r²SCAN+D3(BJ)-ATM predicts that the (001) surface of Au₂CsF₇ (C2/c) (9.4 Å thick film) has a VBM depth below vacuum of 8.14 eV.

rev-vdW-DF2 predicts that the (010) surface of ZrRb₂Cl₄Br₂ (C2/m) (7.2 Å thick film) has a VBM depth below vacuum of 7.09 eV.

DFT-r2SCAN predicts that the (010) surface of AgOF (C2/m) (4.8 Å thick film) has a VBM depth below vacuum of 5.78 eV.

HISS+SOC predicts that the (010) surface of Mg₅CaSe₆ (C2/m) (17.6 Å thick film) has a VBM depth below vacuum of 5.86 eV.